First-principles data

Task: estimate the ωB97X-D3(BJ) result for an intermediate of the gas-phase reaction Hf(CH3O)3Cp + HOSiH2OSiH2OH → Hf(OSiH2OSiH2OH)(CH3O)3 + CpH (singlet, whose only reacting bonds are the old H-O and the new Hf-O and the new H-C; path: direct proton transfer from the second OH; second reactant: a molecular model of a pair of neighbouring silanols; surface modeled: silica).
Answer: relative entropy at 298 K and 1 bar (vs. separated reactants) -207.6 J/(mol K), additional inter-reactant Hf–O bond distance 2.02 Å, Mayer bond order for the additional inter-reactant Hf-O bond 0.84 and q_Hirshfeld (first reactant fragment) 0.17 e

Q: What does rev-vdW-DF2//r2SCAN+rVV10 give for tetrakis(dimethylamido)hafnium adsorbed on a full inhibitor layer of trichloro(propyl)silane (bound by Si(nPr)Cl3 → SiC3H7Cl2* + Cl*; 2.0 per nm²), less one molecule per cell, on clean (111) facet of Cu (1.48 nm² periodic slab model) (remark: not checked against measurements)?
A: The molecular adsorption energy (negative if bound) is -1.11 eV.

Task: estimate the rev-vdW-DF2 result for Si in place of one Ti atom 1.0 Å below the Si-terminated C54-TiSi2(111) surface (crystal axes a, b, c in order of increasing length) (remark: this method missed its lab check on pure metals; the clean surface is partly reconstructed; a whole plane shifted sideways, so it may depend on the slab's size).
Answer: Si_Ti defect formation energy with chemical potentials from solid Si and solid Ti 2.62 eV and E_segr from a like site at 4.7 Å depth to this site (negative if exothermic) -1.43 eV

Task: estimate the LAK on r2SCAN geometries result for a Zn atom (bonded to 4 O; 3.09 Å from the defect) at an O vacancy holding one H (charge -1; as H on metal; the missing O was bonded to 2 Ga and 1 Zn; nearest metals Ga at 1.8 Å, Zn at 2.0 Å, Ga at 2.8 Å, Zn at 3.1 Å and Zn at 3.6 Å) in reduced-density amorphous InGaZnO4 (ρ = 5.24 g cm⁻³) (remark: such values missed their lab check; a learned potential made the glass; it may ionize in a larger cell; metals trap two of the electrons, and in HSE06 such forms are almost never as stable as charge +1).
Answer: nuclear quadrupole coupling constant C_Q of ⁶⁷Zn 38.3 MHz

Task: estimate the transition-state theory on optB88-vdW//r2SCAN+rVV10 (no better than guessing on published processes) result for the initial uptake of bis(ethylcyclopentadienyl)ruthenium after the inhibitor butyltrihydroxysilane (100 Pa; a layer with a one-molecule gap in each cell wherever it stays) on bare TiN(100) versus amorphous Si3N4 with 4.3 NH2 and 4.3 NH per nm² (precursor at 10 Pa) (remark: r2SCAN+rVV10 missed its lab check on sticking probabilities; first steps on ideal surfaces, not a film's selectivity; one patch of a glass that a learned potential made; the slab has a lower form; this approach missed its lab check on selectivity; uptake on Si3N4 may be too high; uptake on TiN(100) may be too low).
Answer: orders of magnitude in uptake-rate ratio, TiN(100) over Si3N4, at 350 °C -34.2

Q: What does transition-state theory on ωB97M-V//r2SCAN+rVV10 give for the reaction O-H* + HfI4 → O-HfI3* + HI at a full inhibitor layer of butylphosphonic acid (bound by BuPO3H2 + OH* → PC4H10O3* + H2O; 3.4 per nm²) on amorphous SiO2 with 4.1 OH per 100 Å² of surface (at a gas pressure of 10 Pa, in a 1.45 nm² simulation cell) (remark: not checked against measurements; an unconfirmed saddle; one patch of a glass that a learned potential made; the separated products may be too high; the slab has a lower form; with estimated vibrations)?
A: The log10 of net reaction events per site per second at 150 °C, disregarding competing reactions is -19.5, the log10 of net reaction events per site per second at 250 °C, disregarding competing reactions is -13.3 and the log10 of net reaction events per site per second at 350 °C, disregarding competing reactions is -9.1.

Task: estimate the ωB97M-V//ωB97X-D3(BJ) result for the reaction HfCl2(OH)2⁺(g) → HfCl(OH)2⁺(g) + Cl(g) (remark: not checked against measurements).
Answer: ΔE of dissociation at 0 K 1.52 eV

Task: estimate the one-shot HSE06 on r2SCAN+rVV10 orbitals and geometries result for a freestanding (100)-oriented monoclinic HfO2 (P21/c) thin film with a thickness of 6 cation layers (uncovered surfaces, 1×2 periodic cell) (remark: not checked against measurements; the k-mesh can miss a band edge).
Answer: mean electron affinity χ of the two faces, referenced to the bulk conduction band minimum 2.91 eV

Q: What does ωB97M(2)//PBE0-D3(BJ) give for the gas-phase reaction Ti(NEt2)4 + SiH4 → TiH(NEt2)3 + SiH3(NEt2) (remark: not checked against measurements)?
A: The reaction enthalpy change, ΔH_rxn (298 K) is 48.8 kJ/mol.

Task: estimate the rev-vdW-DF2 result for the reaction HCl* → Cl* + H* on Ni/Si-terminated NiSi(010) (axes b < a < c) (remark: not checked against measurements).
Answer: reaction energy relative to isolated adsorbed species, without coadsorbate interactions -1.55 eV

Task: estimate the optB86b-vdW result for 2L H-MoTe2 (parallel, AbA BcB → AbA CaC sliding) (stacking sequence read from the bottom up, capital letters denote anions) (remark: not checked against measurements; sensitive to the choice of valence shells).
Answer: interlayer binding energy E_b 24.70 meV/Å^2, interlayer sliding barrier 22.09 meV per unit cell, areal sliding energy barrier 2.060 meV/Å^2 and maximum interlayer shear stress 516 MPa

Q: What does r²SCAN give for an ordered alloy with In substituting for 1 of 16 Si atoms in Si [Fd-3m, #227] (neutral Si15In supercell, space group F-43m, (111)[11-2] shear, all other stress components relaxed)?
A: The relative volume change at 42% shear strain is -6.9 %.